AlN, Ga incorporated on the Al sublattice next to a N self-interstitial ($\mathrm{Ga_{Al}}$–$\mathrm{N_{i}}$), charge +1, spin 1, about Cs symmetry, nucleus: N with 1 N at 1.27 Å and 2 Al at 1.88 Å, part of the defect, 1.27 Å from the atom with the most spin / r2SCAN on HSE06 geometries (remark: in a test radical the isotropic part was over 25% off the all-electron value) / isotropic part of the nitrogen-14 hyperfine tensor 20.1 MHz / ¹⁴N dipolar HFCC A$_{dip}$ (A∥ = A$_{iso}$ + 2A_dip) 12.1 MHz